DFT results

Q: What does ωB97M-V/SMD//B3LYP-D4 give for the aqueous reaction HOCl + H15FOSi10 (SMILES O[Si]1(F)[SiH]2[SiH2][SiH]3[SiH2][SiH]([SiH2]2)[SiH2][SiH]1[SiH2]3) → HCl + H15FO2Si10 (SMILES O[Si]1(F)O[SiH]2[SiH2][SiH]3[SiH2][SiH]([SiH2]2)[SiH2][SiH]1[SiH2]3) (undissociated species, c = 1 mol/L, pure H2O as implicit solvent only) (remark: checked against only a few measurements)?
A: The Gibbs energy of reaction at 25 °C is -432.1 kJ/mol and the electronic energy of reaction is -437.3 kJ/mol.